Calculated properties

Q: What does DFT-r2SCAN give for Sr9In3N2 in P-3m1?
A: The 5s orbital population per In atom (occupied states) is 1.7, the barycentre of the filled part of the In 5s band referenced to the Fermi energy is -4.92 eV, the 5p orbital population per In atom (occupied states) is 3.3, the barycentre of the filled part of the In 5p band referenced to the Fermi energy is -0.77 eV, the 2p orbital population per N atom (occupied states) is 4.9 and the barycentre of the filled part of the N 2p band referenced to the Fermi energy is -1.89 eV.